DFT results

Mo(110) (clean surface), surface Mo atom (bonded to 10 Mo, and to Hf of the adsorbate; 0.1 Å below the adsorbate-free surface's top heavy atom) beside intact adsorbed Hf(OtBu)4, surface concentration Γ = 0.65 nm⁻²; r²SCAN+rVV10; shortest Mo–Mo bond length: 2.63 Å; largest bond length d(Mo–Mo): 3.27 Å; molybdenum–hafnium bond distance to the adsorbate: 2.78 Å
the reaction AlCl3* → AlCl2* + Cl* on Al/Ni-terminated NiAl(110) precovered with 1.2 iPr-dad per nm², 1.64 nm² cell, iPr-dad: 1,4-diisopropyl-1,4-diazabutadiene; rev-vdW-DF2 (remark: this method missed its lab check on clean surfaces' barriers; the clean surface's cell may differ in width); change in transition-state energy from the clean surface, with both energies relative to the gas: -0.42 eV
initially bare W(110), then modified (added O: 1.2 per nm²), recoil ejection of W from the surface, kick along the outward normal to the W atom, which has 10 W-W and 1 W-O bonds to the surface and lies 1.16 Å below the highest atom, 0.85 nm² cell at 0 K; PBEsol on r²SCAN geometries (remark: the same calculation in r2SCAN missed its lab check on differences between elements' cohesive energies; the free atom's calculated spin isn't the real one's); vertical dissociation energy for removing a neutral tungsten atom at fixed geometry: 11.60 eV
boron nitride (space group F-43m), Mg-Mg pair (Mg_B–Mg_B), charge 0, spin 1, about C2v symmetry, nucleus: N with 4 B at 1.53 to 1.58 Å, 4.83 Å from the atom with the most spin, mean of 2 alike; HSE06 (remark: probably depends on the cell's size); ¹⁴N HFC principal value A_ii (lowest in magnitude): 0.14 MHz; ¹⁴N HFC principal value A_ii (second largest in magnitude): 0.23 MHz; largest-magnitude principal value of the ¹⁴N hyperfine tensor: 5.93 MHz; core polarisation term of the ¹⁴N isotropic HFCC: -1.94 MHz
alpha-quartz germanium(IV) oxide, Al-Al pair (Al_Ge–Al_Ge), charge -1, spin 1/2, about C1 symmetry, nucleus: Ge with 4 O at 1.70 to 1.75 Å, 3.66 Å from the atom with the most spin; DD-PBE0 on HSE06 geometries; germanium-73 quadrupole coupling constant (QCC): 26.7 MHz; Voronoi atomic spin population ρ: -0.001 electrons
wurtzite gallium mononitride (space group P63mc), P-P pair (P_N–P_N), charge +2, Cs symmetry, local vibrational mode: the highest of 4, mainly a stretch of Ga-P, in a phonon gap; r2SCAN; kinetic energy distribution (KED) fraction for the P atom in the defect: 0.42; squared amplitude of the mode's normalized mass-weighted eigenvector on one P atom 2.33 Å from the defect's P: 0.31; kinetic energy distribution (KED) fraction for one gallium atom 2.25 Å from the defect's phosphorus: 0.16; vibration angle of the defect's P atom with respect to the c-axis: 64 deg
beta-Si3N4 (space group P63/m), P on Si's site next to a vacancy of N, on the N site with 3 Si neighbours at a mean 1.74 Å, net spin 1 μB at charge +1 and 0 μB at charge 0; r2SCAN (remark: one charge is never the lowest (negative U); such barriers missed their lab check, and real ones can be far lower); Marcus barrier for valence-band hole capture by the 0 charge state: 0.00 eV
gas-phase formation of MoCl2I2 and HCl from MoCl3I and HI by protonolysis; r²SCAN-D4//ωB97X-D3(BJ) (remark: the same calculation in ωB97M-V missed its lab check on activation energies; part of the path wasn't followed, so the barrier may be higher); activation enthalpy at 298 K relative to the separated reactants on the triplet surface: 39.4 kJ/mol
zircon (ZrSiO4), migration of the Mn interstitial, path: the lowest for long-range travel along one line, charge 0; PBEsol (remark: not a true saddle in this method; an unconfirmed saddle; not checked against measurements); migration barrier E_m: 0.00 eV; activation volume for migration (positive when the barrier increases with pressure): -0.4 Å^3
C-type yttrium sesquioxide, O-Ge pair (O_i–Ge_Y), charge +1, on the Y site with 6 O at 2.25 to 2.33 Å, atom: Ge with 5 O at 1.82 to 1.99 Å, part of the defect; PBEsol ΔSCF on r²SCAN geometries (remark: such values missed their lab check); Ge 2p binding energy minus that of germanium substituting for yttrium in charge state +1: 0.03 eV
sinoite (disilicon dinitride oxide), F-Al pair (F_O–Al_Si), charge -1, spin 1/2, about C1 symmetry, nucleus: Al with 3 N at 1.83 to 1.87 Å and 1 F at 1.84 Å, part of the defect, 2.86 Å from the atom with the most spin; HSE06 (remark: this charge is never the stable one; the isotropic part lacks core polarization); isotropic component of the aluminum-27 hyperfine interaction: 58.3 MHz; axial part b of the aluminum-27 hyperfine interaction (A∥ = A_iso + 2b): 8.02 MHz
Si dangling bond (backed by three O) with added SH near the interface of SiO2 on Si0.5Ge0.5(001) strained to Si, at a depth of 3.2 Å in amorphous SiO2 from interface 2; r2SCAN (remark: one site in one model; the site was built around H, so may be tight; a lower structure may be missing; its depth differs with its charge; not checked against measurements); binding energy with respect to a gas-phase SH radical, positive when bound, with charge q = 0 before and after: 4.06 eV; E_b(SH) relative to the isolated SH radical, E_b > 0 if bound, E_F = E_V of Si0.5Ge0.5: 4.06 eV; energy released on binding a free SH radical, Fermi level at the middle of the Si0.5Ge0.5 band gap: 4.06 eV; ΔE_b (positive if bound) relative to a free SH radical for E_F = E_CBM(Si0.5Ge0.5): 4.06 eV
amorphous oxide of In and Zn in the atomic ratio 5:1, O atom (bonded to 2 In and 1 Zn; 3.56 Å from the defect) at interstitial H (charge -1; as a hydroxyl; nearest metals Zn at 2.2 Å, In at 2.4 Å, In at 2.5 Å, In at 2.7 Å and In at 3.1 Å); r2SCAN (remark: such values missed their lab check; a learned potential made the glass; the structure isn't a minimum in HSE06; it may ionize in a larger cell; metals trap two of the electrons, and in HSE06 such forms are almost never as stable as charge +1; includes a lasting rearrangement of the glass); ¹⁷O quadrupole coupling constant (C_Q): 5.56 MHz; electric-field-gradient (EFG) asymmetry η: 0.63
the reaction SiH2Cl2* → SiHCl2* + H* on Ru/Si-terminated CsCl-type RuSi(110) precovered with 2.1 tmm per nm², 0.97 nm² cell, tmm: trimethylenemethane; rev-vdW-DF2 (remark: this method missed its lab check on clean surfaces' barriers; the surface itself rearranges; the layer rearranges into a higher form than its reference, and a lower one may exist; an adsorbed state may be short-lived; it may split as it lands); transition-state energy relative to the adsorbed reactant: 0.23 eV
hydrogen interstitial (H_i) in the vicinity of the monolayer WS2/a-HfO2 interface, interface 1, 0.4 Å deep in monolayer WS2, binds 1 O when in charge state +1 and 1 Hf when in charge state -1; HSE06+D3(BJ) (remark: one site in one model; its depth differs with its charge; this method missed its lab check); disproportionation energy U_eff for 2 D^q → D^(q+1) + D^(q−1), q = 0: -3.33 eV
Al/ML-WS2 (single adatom) at 1.5% biaxial tension; transition-state theory on rev-vdW-DF2 with r²SCAN+rVV10's prefactor (remark: the same calculation in r2SCAN+rVV10 missed its lab check on barriers; the program warned about an electronic state); rate constant k_hop(25 °C) per path, easiest direction: 6.1e+09 s⁻¹; rate constant k_hop(100 °C) per path, easiest direction: 2.5e+10 s⁻¹; rate constant k_hop(250 °C) per path, easiest direction: 1.2e+11 s⁻¹; rate constant k_hop(400 °C) per path, easiest direction: 3e+11 s⁻¹
added Ir atom in a-AlN, lowest-energy site per supercell, averaged over supercells; r²SCAN+rVV10 on r²SCAN geometries (remark: not checked against measurements; a learned potential made the glass; charge or spin leaves the guest in some cells); charge-state transition level (1+/2+) referenced to the VBM: 0.19 eV
sapphire (aluminum(III) oxide), vacancy-C pair (V_O–C_Al), net magnetization 0 μB (q = +1), 1 μB (q = 0), metastable geometry for q = +1; HISS (remark: it has rearranged away from the named sites; one charge is never the lowest (negative U); such values missed their lab check); vertical emission energy for radiative capture of an electron by the defect in charge state +1: 3.00 eV; E_opt (vertical), electron photoionization to the conduction band from charge 0: 6.78 eV; vertical emission energy for radiative capture of a hole by the defect in charge state 0: 2.67 eV; E_opt (vertical), hole photoionization to the valence band from charge +1: 6.45 eV
monoclinic hafnium(IV) oxide (space group P21/c), Si-C pair (Si_Hf–C_O), O site, CN = 4 (Hf), d_avg = 2.20 Å, M = 0 μB (q = 0), 1 μB (q = -1); HISS (remark: it has rearranged away from the named sites; one charge is never the lowest (negative U); a lower electronic state was found; one vibration describes it poorly; other motions may carry the capture; the host also self-traps holes; from an extrapolated curve; such barriers missed their lab check, and real ones can be far lower); Marcus barrier for valence-band hole capture by the -1 charge state: 0.14 eV
CF2 on α-quartz SiO2(10-10) hydroxylated with 7.6 vicinal ≡Si–OH per nm², coverage 0.76 × 10¹⁴ cm⁻², molecular state; RPBE-D3//r²SCAN+rVV10 (remark: the same calculation in r2SCAN+rVV10 missed its lab check; at best metastable, as a reacted form is lower in r2SCAN+rVV10); adsorbate binding energy E_b (more negative = stronger binding): -0.30 eV
gas-phase dissociative ionization e⁻ + Co(CO)(NO)(thf) → Co(CO)(thf) + NO⁺ + 2 e⁻, thf: tetrahydrofuran; ωB97M-V//ωB97X-D3(BJ) (remark: not checked against measurements; spin-contaminated); thermochemical onset at 0 K: 11.00 eV
Zn_Ti defect 4.5 Å below the Ti(0001) surface; rev-vdW-DF2 (remark: this method missed its lab check on pure metals; magnetic, but relaxed without spin); substitutional formation energy E_form (Zn supplied by solid zinc, Ti removed to solid titanium): -0.42 eV
amorphous oxide of In and Ga in the atomic ratio 1:1, In atom (bonded to 5 O; 3.83 Å from the defect) at an O vacancy holding one H (charge -1; as H on metal; the missing O was bonded to 4 In; nearest metals In at 2.0 Å, In at 2.1 Å, In at 2.3 Å, In at 2.4 Å and In at 3.8 Å); HSE06 on r²SCAN geometries (remark: such values missed their lab check, which had only other elements; a learned potential made the glass; it may ionize in a larger cell; metals trap two of the electrons, and in HSE06 such forms are almost never as stable as charge +1); ¹¹⁵In NMR quadrupolar coupling parameter C_Q: -172 MHz
amorphous In-Ga-Zn oxide (In:Ga:Zn = 2:1:2), O atom (neighbours Ga at 1.89 Å (which has 5 O), Zn at 2.07 Å (3 O), Zn at 2.07 Å (4 O), Zn at 2.12 Å (5 O), Zn at 2.32 Å (4 O); 3.16 Å from the defect) at an O vacancy (charge 0; the missing O was bonded to 1 Ga and 3 Zn; nearest metals Zn at 1.2 Å, Ga at 1.9 Å, Zn at 2.3 Å, Zn at 2.6 Å and Zn at 3.6 Å), 1 eV broadening, energy scale calibrated to ZnO's measured peak; LAK with a full core hole on r²SCAN geometries (remark: such values missed their lab check; a learned potential made the glass); photon energy at which the O K-edge absorption cross section first reaches 0.25 Mb: 532.45 eV; spectral centroid E_c of the oxygen K-edge absorption in the range 528 to 548 eV: 538.75 eV; position of the 1st of 2 absorption peaks at the O K edge: 534.5 eV; energy of the 2nd of 2 maxima in the oxygen K-edge X-ray absorption spectrum: 540.9 eV
wurtzite GaN with Be on 4.17% of the cation sites and Ge on 4.17% of the cation sites, stress-free, one quasi-random Ga44Be2Ge2N48 cell; r²SCAN+rVV10; cell volume per cation: 22.27 Å^3; c/a: 1.629; internal parameter u averaged over the cell: 0.3767
loss of the Me-amd ligand from gas-phase Mn(OH)(Me-amd) to give Mn(OH), Me-amd: N,N'-dimethylacetamidinato; PBE0-D3(BJ)//ωB97X-D3(BJ) (remark: not checked against measurements); 0 K bond dissociation energy: 3.70 eV
polar orthorhombic (Pca21) Hf0.5Zr0.5O2 with Al on 9.38% of the cation sites and V on 9.38% of the cation sites, stress-free, one quasi-random Hf13Zr13Al3V3O64 cell; PBEsol (remark: not checked against measurements); average high-frequency dielectric constant ε_∞: 5.53
AlSb (space group F-43m), interstitial Li; DD-RSH-CAM + a hydrogenic model with r²SCAN's band mass (remark: a lower state may be missing; spin-orbit coupling matters here, and is left out; this method missed its lab check); charge-state transition level (0/1+) referenced to the VBM: 1.76 eV; charge-state transition level (0/1+) under the CBM: 0.03 eV
amorphous-phase GeSe2, one Xe atom, at one cell's bottleneck, in a ring of 10 Ge and 10 Se atoms, centred 2.48 Å from the nearest atom of the undisturbed glass, closest contact Xe to Se 3.20 Å; r²SCAN on r²SCAN+rVV10 geometries (remark: not checked against measurements; a learned potential made the glass; the top is approximate, as no saddle converged); percolation barrier for permeation through the glass, measured from the free gas: 1.25 eV; E_a for diffusion (highest transition state on the easiest route through the glass vs. the most stable site): 1.07 eV
amorphous oxide of In and Ga in the atomic ratio 3:1, O atom (neighbours In at 2.08 Å (which has 5 O), In at 2.12 Å (5 O), In at 2.12 Å (5 O); 2.68 Å from the defect) at an O vacancy (charge +2; the missing O was bonded to 3 In; nearest metals In at 2.4 Å, In at 2.6 Å, In at 2.8 Å, In at 2.8 Å and Ga at 2.9 Å), 1 eV broadening, energies calibrated against the measured ZnO peak; r²SCAN with half a core hole (remark: such values missed their lab check; a learned potential made the glass); photon energy at which the O K-edge absorption cross section first reaches 0.25 Mb: 530.91 eV; spectral centroid E_c of the oxygen K-edge absorption in the range 528 to 548 eV: 538.10 eV; position of the 1st of 3 absorption peaks at the O K edge: 533.5 eV; energy of the 2nd of 3 maxima in the oxygen K-edge X-ray absorption spectrum: 537.0 eV; O K-edge XAS peak energy E_peak (3rd of 3): 539.4 eV
Ni(111) + 1.2 Br nm⁻² (terrace), etch step *Ni + *Br → NiBr(g) (the Ni is an adatom, and takes Br from the terrace), 0.83 nm² surface cell; r²SCAN+rVV10 (remark: not checked against measurements; the open-shell product is less sure); overall reaction energy to the desorbed products: 3.69 eV; E_des of the gaseous product: 3.69 eV
Co on Zr's site in free-standing monolayer 1T-ZrSe2; HSE06 (remark: a charge is only barely stable; such values missed their lab check); charge-state transition level (2-/1-) referenced to the VBM: 0.59 eV; charge-state transition level (2-/1-) under the CBM: 0.61 eV; charge-state transition energy E(-1/-2) on the absolute vacuum scale: -5.58 eV